Simulation summary

crystal, symmetry, case, theory, remark, result
m-ZrO2, -, "La(Zr)–H(i) complex, charge +1, spin 1/2, about C1 symmetry, nucleus: O with 2 Zr at 2.06 to 2.13 Å, 1 O at 2.10 Å and 1 La at 2.35 Å, with the most spin", PBEsol on HSE06 geometries, "a lower, rearranged state exists", isotropic ¹⁷O hyperfine coupling a -37.3 MHz; axial ¹⁷O hyperfine coupling b (A∥ = a + 2b) -67.2 MHz; quadrupole coupling eQVzz/h of ¹⁷O -6.38 MHz; net spin on the atom (in its Voronoi cell) 0.421 electrons
monoclinic HfO2, -, "Au(Hf), q = -3, Au relaxed off-site to a vacancy–interstitial-like geometry, no electron–phonon scattering, isotropic average", PBEsol (partly with r2SCAN force constants) + T-matrix and Boltzmann transport, the same calculation in r2SCAN missed its lab check on dopants that give free carriers; the defect's scattering is probably a little low; the host's anharmonic force constants fit less well than usual, threshold defect concentration (lowering the lattice thermal conductivity at 300 K by 10%) 1.1e+19 cm⁻³; threshold defect concentration (lowering the lattice thermal conductivity at 300 K by 50%) 1.8e+20 cm⁻³
wurtzite AlN, P63mc, "Ge(Al)–S(N) complex, charge -2, atom: Ge with 2 N at 2.01 to 2.46 Å, 1 S at 2.32 Å and 3 Al at 2.44 to 2.62 Å, part of the defect", PBEsol ΔSCF on r2SCAN geometries, such values missed their lab check, core-level Ge 2p binding-energy shift (relative to Ge on Al's site at charge +1) -4.15 eV
SOCl2 on 1 ML H-capped Si(111) (one H atop each top Si), -, "coverage 0.87 per nm², reacted: split into SOCl (on Si) and Cl (on Si), 1 S-Cl bond opened", r2SCAN+rVV10, not checked against measurements; other products may be lower, reactive adsorption energy from the gas (negative if exothermic) -0.85 eV
cation-codoped polar orthorhombic ZrO2 containing Ca (6.25% of cation sites) and Ta (12.5% of cation sites), -, "0 GPa, one Zr26Ta4Ca2O64 quasirandom supercell, spatially uniform +P to −P switching, tetragonal pathway", r2SCAN+rVV10, not checked against measurements, "switching barrier 33.9 meV per formula unit; energy of the reversed state relative to the start, with the dopants left in place -12.5 meV per formula unit; spontaneous polarization (half the charge switched along c) 51.5 μC/cm²"
TiSi2, Fddd, "Ir migration by the vacancy mechanism, on Ti's site, paired with a vacancy of Ti, axes a < b < c", PBEsol on r2SCAN geometries, the same calculation in r2SCAN missed its lab check; an upper bound, activation energy of diffusion at a fixed vacancy concentration 3.80 eV
"magnesium- and tin-codoped wurtzite GaN, with 16.7% and 16.7% of cation sites occupied, respectively", -, "zero external stress, random alloy modelled by one Ga32Mg8Sn8N48 SQS", DFT (r2SCAN), the same calculation in r2SCAN+rVV10 missed its lab check, optical permittivity perpendicular to c 5.71; optical permittivity along c 5.91
alpha-Al2O3, -, "Ru(Al), charge +2, spin 3/2, about C3 symmetry, nucleus: O with 3 Al at 1.91 to 2.08 Å and 1 Ru at 1.96 Å, 1.96 Å from the atom with the most spin, mean of 3 alike", r2SCAN on HSE06 geometries, -, quadrupole coupling eQVzz/h of ¹⁷O -3.35 MHz; net spin on the atom (in its Voronoi cell) 0.077 electrons
amorphous In-Ga-Zn oxide (In:Ga:Zn = 3:2:1), -, "O atom (bonded to 2 In and 1 Ga; 2.91 Å from the defect) at an O vacancy holding one H (charge +1; as H on metal; the missing O was bonded to 2 In and 1 Ga; nearest metals Ga at 1.8 Å, In at 2.2 Å, In at 2.3 Å, In at 3.6 Å and Ga at 3.7 Å)", DFT (r2SCAN), such values missed their lab check; a learned potential made the glass, quadrupole coupling C_Q of ¹⁷O 4.44 MHz; field-gradient asymmetry η 0.27
"m-HfO2 (001) slab in vacuum (P21/c, 6 cation layers)", -, "p(2×1), clean surfaces, 1 Y on Hf sites plus 1 H interstitial per 53 Å², dopants in the top cation layer", r2SCAN on r2SCAN+rVV10 geometries, not checked against measurements, solution energy (taking up bixbyite Y2O3 and H2O and giving off monoclinic HfO2) -1.685 eV per Y; change on doping in the vacuum-level step (face near the dopants minus far face) -0.65 eV
diamond-cubic Ge, -, "Al(Ge)–Bi(Ge) complex, at the measured lattice, charge 0, atom: Ge with 1 Al at 2.42 Å and 3 Ge at 2.44 Å, 2.4 Å from the defect", r2SCAN ΔSCF, such values missed their lab check; one k-point can split like atoms by about 0.3 eV, core-level Ge 2p binding-energy shift (relative to the perfect crystal) -0.37 eV; initial-state part of the Ge 2p shift (relative to the perfect crystal) -0.35 eV; final-state (screening) part of the Ge 2p shift (relative to the perfect crystal) -0.02 eV
the reaction Al(N(CH3)2)(dmap)* → Al(N(CH3)2)* + dmap* on Al/Cu-terminated θ-CuAl2(101), -, dmap: 1-dimethylamino-2-propoxide, optB88-vdW//rev-vdW-DF2, this method puts whole depositions too far uphill, reaction energy (each species adsorbed separately) 0.46 eV
IrAl3, P63/mmc, "cleavage on the (01-12) plane, Na3As prototype, cleavage across a 0.89 Å interplanar gap, each surface terminated by both Ir and Al", PBEsol on rescaled r2SCAN geometries, not checked against measurements; may be of another magnetic state, "relaxed work of separation (both faces together, in the 1×1 cell) 3.00 J/m²; rigid work of separation (both faces together, unrelaxed) 3.65 J/m²; peak traction (in rigid separation, estimated at r2SCAN's peak opening) 24.9 GPa"
a-La2Si2O7, -, "reaction Si-O + HBr → Si-Br + H-O of one molecule with one Si-O bond, for one 1.61 Å Si–O bond chosen for a low-energy transition state, attacked Si bonded to 4 O, leaving O bonded to 1 Si and 2 La at 97° and 113° to that bond", PBE0-D3(BJ) on r2SCAN+rVV10 geometries, the same calculation in r2SCAN+rVV10 missed its lab check on reaction energies; a learned potential made the glass; other bonds change too; the search is unsure in glasses with a metal; the molecule splits at another bond first; the attacked bond doesn't fully break, "reaction energy (from the free gas and the empty glass, negative if favourable) 0.08 eV"
α-cristobalite SiO2(101) with 4.9 Q3 silanols (single Si-OH) per nm², -, "reaction O-Ni(acac)* + N2H4 → O-Ni(NHNH2)* + Hacac (co-reactant's ligand exchange; following O-H* + Ni(acac)2 → O-Ni(acac)* + Hacac; the grafted Ni is bonded to one O and one OH of the surface), lateral cell area of 1.63 nm²", ωB97M-V//r2SCAN+rVV10, r2SCAN+rVV10 missed its lab check on barriers; a spin crossing wasn't calculated, "activation barrier (from the adsorbed state) 1.36 eV; transition-state energy (relative to the separated reactants) 0.38 eV; reverse barrier (largest rise from a minimum to a saddle) 0.04 eV; overall barrier (largest rise from any state to a later one, desorption included) 2.69 eV"
removal of OAc from gaseous HfCl3(OAc) to leave HfCl3, -, -, CCSD(T)//ωB97X-D3(BJ), not checked against measurements, bond dissociation energy at 0 K 5.79 eV
"Ru(0001), with a quarter layer of O in hcp hollows (2×2)", -, "band of the Ru-O stretch of O bonded to three Ru and Si (one mode per cell) at the reacting site after the step SiMe3(NMe2) → SiMe3* + NMe2*, A_cell = 1.0 nm²", r2SCAN+rVV10, the product may have lower forms, mean length of the stretching bonds 2.170 Å; Cartesian force constant between the bond's two atoms (along the bond) 3.0 eV/Å²; share of the named motion in the band 68 %
cubic Sc2O3, -, "copper hopping between interstitial positions, path: the lowest for long-range travel, charge +2", DFT (PBEsol), a rival form or path lies close; the supercell may bias an open shell's anisotropy; not checked against measurements, slope of the migration barrier with tensile biaxial strain in the (001) plane (minimum over orientations) -78 meV/%; slope of the migration barrier with tensile biaxial strain in the (001) plane (maximum over orientations) 33 meV/%; slope of the migration barrier with tensile strain under uniaxial stress along [110] (minimum over orientations) -73 meV/%; slope of the migration barrier with tensile strain under uniaxial stress along [110] (maximum over orientations) 52 meV/%
Ta4N5, I4/m, Mo on Ta's site, RPBE on r2SCAN geometries, not checked against measurements, solution energy (against bulk Mo and bulk Ta) 1.67 eV
amorphous gallium-zinc oxide (2:1 Ga:Zn), -, "mean spectrum of 8 random O atoms, defect-free quenched configuration #8, spectral broadening 1 eV, measured ZnO peak used as the energy calibration standard", r2SCAN with half a core hole, not checked against measurements; a learned potential made the glass, peak cross-section of the O K-edge absorption (1st of 2 peaks) 1.07 Mb; peak cross-section of the O K-edge absorption (2nd of 2 peaks) 1.04 Mb
ring fragment cyclo[CH2CH2CH2CH2CH2] adsorbed on the Si-terminated Mo5Si3(110) facet, -, -, rev-vdW-DF2, this method missed its lab check on binding energies, harmonic free energy of adsorption at 10 Pa (200 °C) 0.69 eV; harmonic free energy of adsorption at 10 Pa (300 °C) 0.91 eV; harmonic free energy of adsorption at 10 Pa (400 °C) 1.14 eV
the reaction Co(acac)2* → Co(acac)* + acac* on Si-terminated CoSi2(111) precovered with 2.7 acac per nm², -, "1.49 nm² cell, acac: acetylacetonate", rev-vdW-DF2, "this method missed its lab check on clean surfaces' barriers; the barrier may be far too high, as the path may not begin at the reactant's lowest pose; the layer rearranges into a higher form than its reference, and a lower one may exist; the search may have missed a lower arrangement of the layer", energy of the transition state relative to the gas-phase reactant 0.71 eV
cubic BN, -, "C(B)–V(B) complex, charge +1, spin 3/2, about Cs symmetry, nucleus: N with 3 B at 1.53 Å, with the most spin", r2SCAN on HSE06 geometries, -, quadrupole coupling eQVzz/h of ¹⁴N 2.67 MHz; net spin on the atom (in its Voronoi cell) 0.668 electrons
an O vacancy with added H near the interface of amorphous HfO2 on amorphous Al2O3, -, 5.0 Å into the amorphous Al2O3 from interface 1, TASK, one site in one model; a metastable level in HSE06; the glass itself may hold the carrier; the passivant doesn't stay bonded at the defect; includes a wider rearrangement of the stack; an unsure charge correction; its depth differs with its charge; the same calculation in HSE06 missed its lab check, transition level above valence band of amorphous HfO2 (+3/+2) 5.18 eV
amorphous ZrF4, -, "top Zr atom (originally bonded to 6 F) carrying 3 acac (the surface has 3 F fewer), A = 1.39 nm² per surface cell", r2SCAN+rVV10, a state may be metastable; crowded by its periodic images; one site of one small amorphous model, Bader charge of the Zr atom 2.87 e; total Bader charge of the ligands -1.80 e; outward displacement of the Zr atom 0.12 Å; length of the Zr atom's shortest bond to the surface 2.18 Å; number of the Zr atom's remaining bonds to the surface 5
COOH(ads) on Ir(111) at a preadsorbed hfac coverage of 1.9 nm⁻², -, "1.61 nm² cell, hfac: hexafluoroacetylacetonate", optB88-vdW//rev-vdW-DF2, the same calculation in rev-vdW-DF2 missed its lab check on clean surfaces; the clean surface's cell may differ in width, change in adsorption energy from the clean surface (positive if weaker) 0.11 eV
amorphous In-Ga oxide (In:Ga = 2:1), -, "O atom (bonded to 2 In and 2 Ga; 3.95 Å from the defect) at interstitial H (charge +1; as a hydroxyl; nearest metals In at 2.4 Å, In at 2.4 Å, In at 2.7 Å, Ga at 2.7 Å and Ga at 2.9 Å)", DFT (r2SCAN), "not checked against measurements; a learned potential made the glass; without the cell's charged background, about 0.2 eV higher per unit of positive charge; with the core hole its sign may differ", initial-state O 1s binding-energy shift (relative to its element's mean in the defect-free film) 0.61 eV; initial-state O 1s binding-energy shift (relative to the same atom without the defect) 0.15 eV
rutile GeO2, -, "Rh(Ge), M_tot = 2 μ_B at q = +1, M_tot = 1 μ_B at q = 0", DD-r2SCAN, "such barriers missed their lab check, and real ones can be far lower", classical capture barrier from the configuration-coordinate curves (hole capture at charge 0) 0.06 eV; Marcus capture barrier (hole capture at charge 0) 0.05 eV
Ca-substituted Ruddlesden-Popper Sr4Ti3O10 (1 Ca on Sr sites per 2 f.u.), -, "σ = 0, SG P1, aristotype RP axes, a ≤ b", PBEsol on r2SCAN+rVV10 geometries, not checked against measurements, mean Born effective charge of Sr along a 2.47 e; mean Born effective charge of Sr along b 2.47 e; mean Born effective charge of Sr along c 2.61 e; mean Born effective charge of Ca along a 2.33 e; mean Born effective charge of Ca along b 2.40 e; mean Born effective charge of Ca along c 2.99 e
amorphous indium-zinc oxide (1:2 In:Zn), -, "In atom (bonded to 5 O; 3.76 Å from the defect) at interstitial H (charge -1; as a hydroxyl; nearest metals Zn at 2.5 Å, In at 2.8 Å, Zn at 2.9 Å, Zn at 3.1 Å and In at 3.1 Å)", LAK on r2SCAN geometries, "such values missed their lab check, which had only other elements; a learned potential made the glass; it may ionize in a larger cell; metals trap two of the electrons, and in HSE06 such forms are almost never as stable as charge +1", quadrupole coupling C_Q of ¹¹⁵In -160 MHz
ordered Hf0.5Zr0.5O2, Pc, "La(Zr)–Y(Hf) complex, polar orthorhombic phase, Hf and Zr in alternate (001) planes, charge -1, spin 1/2, about C1 symmetry, nucleus: O with 1 Hf at 2.06 Å, 1 O at 2.08 Å, 1 Zr at 2.13 Å and 1 La at 2.33 Å, with the most spin", hybrid DFT (HSE06), this charge is never the stable one, net p spin on the atom (in its PAW sphere) 0.459 electrons
H/Si0.5Ge0.5(100)-(2×1) at a coverage of one H on each dimer atom, -, "etch step (*Ge)2(*SiH)Ge• + NF3(g) → (*Ge)2(*SiH)GeF + NF2(g) (the dangling bond taking F from NF3), 1.22 nm² slab model", r2SCAN+rVV10, "its k-points omit Γ, so the gap may be too wide; one random arrangement of the alloy", "highest occupied level of the slab (before the step, relative to vacuum) -5.00 eV; lowest unoccupied level of the slab (before the step, relative to vacuum) -4.11 eV; highest occupied level of the slab (after the step, with any gaseous product gone, relative to vacuum) -5.38 eV"